First-principles data

formula  space group  case  theory  remark  result
CoSi2(111) (bare, Si-Co-Si termination)  -  surface Co atom (bonded to 7 Si, and to Br of the adsorbate; 0.5 Å below the adsorbate-free surface's top heavy atom) beside adsorbed atomic Br, coverage 0.91 per nm²  r2SCAN on r2SCAN+rVV10 geometries  -  Bader effective charge of cobalt in the ground state -0.79 e; final-state Bader charge of Co, including the core-hole charge -0.55 e
Si3N4/GaN structure with polar interfaces  -  Si atom (bonded to 3 N at 1.68 to 1.72 Å and 1 Si at 2.33 Å; 4.0 Å from the defect's centre; 2.3 Å into the amorphous Si3N4 from the interface at the N face (000-1) of GaN) at an N vacancy (charge -1; 5.5 Å into the amorphous Si3N4 from the interface at the Ga face (0001) of GaN) in a stack  r2SCAN ΔSCF on HSE06 geometries  atoms' shifts narrowly missed their lab check; one small model of the interface; includes a wider rearrangement of the stack; atoms move off their sites; a bond of the stack has broken; the frozen core made Si's shifts 12% too large in test molecules  Si 2p CLS vs. mean BE inside defect-free a-Si3N4 -1.33 eV
Cu2O(100) with 5.6 bridging OH/nm² (model of native copper oxide)  -  reaction HfI4 → HfI3* + I* (with one of the surface's OH pulled off it and onto the Hf in the product's settled form), 1.43 nm² cell  optB88-vdW//r2SCAN+rVV10  not checked against measurements  adsorbed-product state energy with respect to the isolated reactants (with annealing of the surface) -2.54 eV
octafluorocyclobutane adsorbed on hydroxylated monoclinic HfO2(-111), with 2.3 terminal OH and 2.3 bridging OH per nm²  -  coverage 0.76 per nm², intact  r2SCAN+rVV10  -  net Bader charge of the adsorbate -0.03 e; vacuum level shift upon adsorption -0.26 eV
orthorhombic tantalum iridium telluride (TaIrTe4)  #31  r2SCAN structure, axes a < b < c  r2SCAN with spin–orbit coupling + Boltzmann transport with a constant mean free path  the same calculation in r2SCAN missed its lab check; without dispersion, so weakly bound layers or chains may lie too far apart; its Fermi surface is small, so slight doping could change this greatly; a component's sign depends on the scattering that is assumed; so anisotropic that a polycrystal's value can lie far from the mean; numerically unsure, as it hardly conducts in one direction  ordinary low-field Hall coefficient RH for B ∥ a at 295 K (negative for electrons) 804 ×10⁻¹⁰ m³/C; low-field ordinary Hall constant at 295 K for a field applied along the b direction (positive if hole-like) 55.2 ×10⁻¹⁰ m³/C; low-field ordinary RH (295 K, H ∥ c) -82.1 ×10⁻¹⁰ m³/C; orientationally averaged weak-field ordinary Hall coefficient at 295 K 259 ×10⁻¹⁰ m³/C
an isolated pair of neutral Ni and Re atoms  -  lowest electronic state found, spin-unrestricted  scalar-relativistic MP2  unlike r2SCAN's  net number of unpaired spins at a separation of 1.4 Å 3; net number of unpaired spins at a separation of 1.5 Å 3; net number of unpaired spins at a separation of 1.6 Å 3
SiCl4 on Ru(0001)-(1×1)-H with H in fcc hollow sites  -  coverage 0.99 per nm², intact  RPA@PBEsol//r2SCAN+rVV10  not checked against measurements  adsorption energy (negative if bound) -0.35 eV
second TS of aqueous Si–O bond scission by the HF/H3O⁺ pair in Si(OSiH3)F2-OSiH3 (a molecular model of SiO2)  -  3 further explicit waters, etchant at 1 mol/L, its parts already together, associative path; at this point: H transfer  B3LYP-D4/C-PCM  -  distance between the central Si and the leaving O 1.796 Å; imag. freq. (abs. value) 478 cm^-1